| compound | symmetry | theory | result |
|---|---|---|---|
| Ba3Ni2Sb4 | C2/m | r²SCAN+rVV10 | interband ε2 (3 eV) 7.6; interband ε2 (5 eV) 6.8 |
| Y8Ge3PSe3 | R-3m, no. 166 | r²SCAN+rVV10 | interband ε2 (3 eV) 7.6; interband ε2 (5 eV) 7.6 |
| TiTaPd2 | P4/mmm, no. 123 | r2SCAN meta-GGA | interband ε2 (3 eV) 12; interband ε2 (5 eV) 12 |
| Pt4AuIn | P2_1/m, no. 11 | r2SCAN meta-GGA | interband ε2 (0.5 eV) 98; interband ε2 (0.75 eV) 52; interband ε2 (1 eV) 38; interband ε2 (1.25 eV) 31; interband ε2 (1.5 eV) 27; interband ε2 (2 eV) 19 |
| Ti3O | Cmmm, no. 65 | r2SCAN meta-GGA | interband ε2 (3 eV) 16; interband ε2 (5 eV) 8.1 |
| Sc6NiRh5 | Immm, no. 71 | r2SCAN meta-GGA | interband ε2 (0.5 eV) 77; interband ε2 (0.75 eV) 37; interband ε2 (1 eV) 29; interband ε2 (1.25 eV) 21; interband ε2 (1.5 eV) 15; interband ε2 (2 eV) 9.4 |
| HfTi2Ga4 | I4/mmm, no. 139 | r2SCAN meta-GGA | interband ε2 (0.5 eV) 45; interband ε2 (0.75 eV) 21; interband ε2 (1 eV) 19; interband ε2 (1.25 eV) 18; interband ε2 (1.5 eV) 20; interband ε2 (2 eV) 20 |
| Y2MgIr4Si3 | P-4m2, no. 115 | r2SCAN meta-GGA | interband ε2 (3 eV) 12; interband ε2 (5 eV) 6.8 |
| La5Cu4Ag | P4/mmm, no. 123 | r2SCAN meta-GGA | interband ε2 (3 eV) 8.5; interband ε2 (5 eV) 7.1 |
| Sc2ReB6 | Pbam, no. 55 | r2SCAN meta-GGA | interband ε2 (0.5 eV) 30; interband ε2 (0.75 eV) 27; interband ε2 (1 eV) 23; interband ε2 (1.25 eV) 18; interband ε2 (1.5 eV) 17; interband ε2 (2 eV) 17 |
| NbRuPt | Cmcm | r2SCAN meta-GGA | interband ε2 (0.5 eV) 69; interband ε2 (0.75 eV) 56; interband ε2 (1 eV) 50; interband ε2 (1.25 eV) 45; interband ε2 (1.5 eV) 42; interband ε2 (2 eV) 35 |
| NaPuBe2H8 | P-3, no. 147 | r2SCAN meta-GGA | interband ε2 (3 eV) 0.37; interband ε2 (5 eV) 3.2 |
| Au6ZnSb | P4/mmm, no. 123 | r2SCAN meta-GGA | interband ε2 (3 eV) 8.8; interband ε2 (5 eV) 5.3 |
| CaPdPtGa2 | I-4m2, no. 119 | r2SCAN meta-GGA | interband ε2 (0.5 eV) 90; interband ε2 (0.75 eV) 65; interband ε2 (1 eV) 38; interband ε2 (1.25 eV) 28; interband ε2 (1.5 eV) 21; interband ε2 (2 eV) 12 |
| MnNi2Pd | P4/mmm | r2SCAN meta-GGA | interband ε2 (0.5 eV) 15; interband ε2 (0.75 eV) 29; interband ε2 (1 eV) 36; interband ε2 (1.25 eV) 26; interband ε2 (1.5 eV) 21; interband ε2 (2 eV) 26 |
| YAgGa2 | Cmcm, no. 63 | r2SCAN meta-GGA | interband ε2 (3 eV) 15; interband ε2 (5 eV) 6.7 |
| MgIn2Sn | P4mm | r2SCAN meta-GGA | interband ε2 (0.5 eV) 124; interband ε2 (0.75 eV) 110; interband ε2 (1 eV) 78; interband ε2 (1.25 eV) 52; interband ε2 (1.5 eV) 41; interband ε2 (2 eV) 20 |
| NiBi4 | P4/nbm, no. 125 | r²SCAN+rVV10 | interband ε2 (3 eV) 18; interband ε2 (5 eV) 5.7 |
| Ba2SrAl2Sn2 | Immm, no. 71 | r2SCAN meta-GGA | interband ε2 (0.5 eV) 4.9; interband ε2 (0.75 eV) 7.5; interband ε2 (1 eV) 12; interband ε2 (1.25 eV) 11; interband ε2 (1.5 eV) 12; interband ε2 (2 eV) 15 |
| PaGe3 | Pm-3m, no. 221 | r2SCAN meta-GGA | interband ε2 (3 eV) 24; interband ε2 (5 eV) 11 |
| Nb12InSb3 | Pmmm, no. 47 | r2SCAN meta-GGA | interband ε2 (3 eV) 22; interband ε2 (5 eV) 9.6 |
| Ag2AuSiSe4 | I-42m | r²SCAN+rVV10 | interband ε2 (0.5 eV) 10; interband ε2 (0.75 eV) 11; interband ε2 (1 eV) 10; interband ε2 (1.25 eV) 4.1; interband ε2 (1.5 eV) 1.5; interband ε2 (2 eV) 2.7 |
| TiS | P-6m2 | r2SCAN meta-GGA | interband ε2 (0.5 eV) 22; interband ε2 (0.75 eV) 20; interband ε2 (1 eV) 21; interband ε2 (1.25 eV) 28; interband ε2 (1.5 eV) 25; interband ε2 (2 eV) 17 |
| Mg4Pt15In | P4/mmm | r2SCAN meta-GGA | interband ε2 (3 eV) 11; interband ε2 (5 eV) 5.7 |
| Ta2Si | Pnma, no. 62 | r2SCAN meta-GGA | interband ε2 (0.5 eV) 57; interband ε2 (0.75 eV) 45; interband ε2 (1 eV) 41; interband ε2 (1.25 eV) 32; interband ε2 (1.5 eV) 27; interband ε2 (2 eV) 24 |
| VO2Te | C2/m | r²SCAN+U | interband ε2 (0.5 eV) 48; interband ε2 (0.75 eV) 24; interband ε2 (1 eV) 14; interband ε2 (1.25 eV) 12; interband ε2 (1.5 eV) 9.4; interband ε2 (2 eV) 6.1 |
| Zn6GaAl5 | Cmmm, no. 65 | r2SCAN meta-GGA | interband ε2 (0.5 eV) 72; interband ε2 (0.75 eV) 32; interband ε2 (1 eV) 15; interband ε2 (1.25 eV) 9.5; interband ε2 (1.5 eV) 9.2; interband ε2 (2 eV) 33 |
| ordered Sc2ZnGa0.5Al0.5 | R-3m, no. 166 | r2SCAN meta-GGA | interband ε2 (0.5 eV) 32; interband ε2 (0.75 eV) 10; interband ε2 (1 eV) 9.7; interband ε2 (1.25 eV) 18; interband ε2 (1.5 eV) 33; interband ε2 (2 eV) 25 |
| Sc6AsP2S3 | C2/m, no. 12 | r2SCAN meta-GGA | interband ε2 (0.5 eV) 12; interband ε2 (0.75 eV) 5.1; interband ε2 (1 eV) 2.7; interband ε2 (1.25 eV) 1.6; interband ε2 (1.5 eV) 1.7; interband ε2 (2 eV) 4.2 |
| LaYBi | I4/mmm, no. 139 | r²SCAN+rVV10 | interband ε2 (0.5 eV) 52; interband ε2 (0.75 eV) 26; interband ε2 (1 eV) 24; interband ε2 (1.25 eV) 16; interband ε2 (1.5 eV) 12; interband ε2 (2 eV) 13 |
| VCr3Al2 | P4mm, no. 99 | r2SCAN meta-GGA | interband ε2 (0.5 eV) 10; interband ε2 (0.75 eV) 16; interband ε2 (1 eV) 17; interband ε2 (1.25 eV) 21; interband ε2 (1.5 eV) 22; interband ε2 (2 eV) 22 |
| Sc8PTe3Se3 | R-3m, no. 166 | r2SCAN meta-GGA | interband ε2 (0.5 eV) 62; interband ε2 (0.75 eV) 29; interband ε2 (1 eV) 18; interband ε2 (1.25 eV) 15; interband ε2 (1.5 eV) 14; interband ε2 (2 eV) 8.0 |